DFT results

r2SCAN run on Y2MgIr2 in Immm, no. 71 finished: interband ε2 (0.5 eV) = 33, interband ε2 (0.75 eV) = 38, interband ε2 (1 eV) = 28, interband ε2 (1.25 eV) = 21, interband ε2 (1.5 eV) = 20, interband ε2 (2 eV) = 15
r2SCAN run on LaRh2AsP in P4/nmm, no. 129 finished: interband ε2 (3 eV) = 11, interband ε2 (5 eV) = 9.6
r2SCAN run on SrNi2P in R-3m, no. 166 finished: interband ε2 (3 eV) = 7.6, interband ε2 (5 eV) = 3.9
r2SCAN run on PtAg2Au in C2/m, no. 12 finished: interband ε2 (0.5 eV) = 30, interband ε2 (0.75 eV) = 17, interband ε2 (1 eV) = 12, interband ε2 (1.25 eV) = 14, interband ε2 (1.5 eV) = 18, interband ε2 (2 eV) = 13
r2SCAN run on SrAu in Pnma finished: interband ε2 (0.5 eV) = 33, interband ε2 (0.75 eV) = 35, interband ε2 (1 eV) = 39, interband ε2 (1.25 eV) = 26, interband ε2 (1.5 eV) = 15, interband ε2 (2 eV) = 6.8
r2SCAN run on Y3PtAu2In3 in P-62m finished: interband ε2 (3 eV) = 14, interband ε2 (5 eV) = 7.2
r2SCAN run on CaSiB in P-6m2, no. 187 finished: interband ε2 (0.5 eV) = 0.00, interband ε2 (0.75 eV) = 0.03, interband ε2 (1 eV) = 0.93, interband ε2 (1.25 eV) = 4.9, interband ε2 (1.5 eV) = 7.7, interband ε2 (2 eV) = 4.1
r2SCAN run on Ba2Pt4AuGe3 in P-4m2 finished: interband ε2 (0.5 eV) = 64, interband ε2 (0.75 eV) = 43, interband ε2 (1 eV) = 28, interband ε2 (1.25 eV) = 19, interband ε2 (1.5 eV) = 18, interband ε2 (2 eV) = 12